Computed values

formula & system & method & remark & result \\
\hline
aqueous-phase reaction between HF and Si(OH)$_{2}$(OSiH$_{3}$)$_{2}$ forming H$_{2}$O and SiF(OH)(OSiH$_{3}$)$_{2}$ & 1 M in pure H2O, no dissociation, no explicit solvent waters & r²SCAN-D4/SMD//B3LYP-D4 & checked against only a few measurements; the continuum hydrates HF too weakly & ΔG$_{rxn}$ at 25 °C -32.9 kJ/mol \\
amorphous In-Ga-Zn oxide (In:Ga:Zn = 2:1:1) & O atom (bonded to 2 In, 1 Ga and 1 Zn; 2.96 Å from the defect) at interstitial H (charge +1; as a hydroxyl; nearest metals In at 2.6 Å, Ga at 2.6 Å, In at 2.7 Å, Ga at 2.8 Å and In at 2.8 Å) & HSE06 on r²SCAN geometries & such values missed their lab check; a learned potential made the glass & ¹⁷O C_Q 2.88 MHz \\
gaseous BiI3 & name: bismuth triiodide & CCSD(T)//ωB97X-D3(BJ) & not checked against measurements & VIE 8.98 eV; adiabatic ionization energy (AIE) including structural rearrangement of the cation 8.82 eV; adiabatic electron affinity E$_{ea}$ 2.53 eV \\
gas-phase dissociative electron attachment e⁻ + MoCl2(OEt) → MoCl(OEt)⁻ + Cl & - & r²SCAN-D4//ωB97X-D3(BJ) & not checked against measurements & reaction threshold energy from thermochemistry at 0 K 2.88 eV \\